Calculated properties

Sc3CSbN in P-3m1 was studied in r2SCAN (remark: metallic, and in good metals electrons carry most of the heat), where its bulk over shear modulus equals 1.60, its longitudinal sound speed equals 6.54 km/s, its transverse sound speed equals 3.81 km/s, its mean sound speed equals 4.23 km/s, its Debye temperature equals 502 K and its minimum lattice thermal conductivity equals 1.3 W/(m K).
orthorhombic Ca3Ag3Zn8 in No. 71 was studied in r2SCAN (remark: metallic, and in good metals electrons carry most of the heat), where its bulk over shear modulus equals 2.35, its longitudinal sound speed equals 4.09 km/s, its transverse sound speed equals 2.13 km/s, its mean sound speed equals 2.39 km/s, its Debye temperature equals 267 K and its minimum lattice thermal conductivity equals 0.66 W/(m K).